compound  symmetry  theory  remark  result
Mg7Se6Te  #160  LDA  -  hole mass (harmonic mean over directions) 0.459 m_e
Sr2P2O2S3  C2/m  PBEsol  -  hole mass (harmonic mean over directions) 0.325 m_e
CsMgAgO2  Cmme  PBEsol  -  hole mass (harmonic mean over directions) 0.634 m_e
In4AlP5  #160  r2SCAN  -  hole mass (harmonic mean over directions) 0.221 m_e
Mg4Cu4AsP3  #107  HSE06  -  hole mass (harmonic mean over directions) 0.168 m_e; energy of mixing from MgCuAs and MgCuP in the P4/nmm structure 4.034 meV/atom
CsKAgSb  Ama2  PBEsol  doubtful  hole mass (harmonic mean over directions) 2.737 m_e
TiSiO4  #13  PBEsol  doubtful  hole mass (harmonic mean over directions) 1.619 m_e
RbAuClF2  #12  PBEsol  doubtful  hole mass (harmonic mean over directions) 2.494 m_e
Pb2AlTaO6  #123  r2SCAN  -  hole mass (harmonic mean over directions) 0.507 m_e
LiZrIrPb  #216  mTASK  -  hole mass (harmonic mean over directions) 0.570 m_e
Sr5Te4Se  #12  PBEsol  -  hole mass (harmonic mean over directions) 0.345 m_e; shear modulus (Hill average) 23.00 GPa; Young's modulus (Hill average) 57.21 GPa; highest zone-centre vibration of the computed cell 144.2 cm⁻¹; Poisson's ratio (Hill average) 0.243; longitudinal speed of sound in a polycrystal 3.716 km/s
Sr3SiO  #74  rMGGAC  -  hole mass (harmonic mean over directions) 0.197 m_e
Cs2TaSCl5  #107  PBEsol  -  hole mass (harmonic mean over directions) 1.941 m_e; shear modulus (Hill average) 5.86 GPa; Young's modulus (Hill average) 15.00 GPa; elastic constant C11 22.63 GPa; elastic constant C12 5.66 GPa
KPbIrH6  F-43m  PBEsol  doubtful  hole mass (harmonic mean over directions) 1.159 m_e
Ag3NbS4  #217  MGGAC  -  hole mass (harmonic mean over directions) 1.101 m_e
Ac3LuO6  #8  r2SCAN  doubtful  hole mass (harmonic mean over directions) 2.128 m_e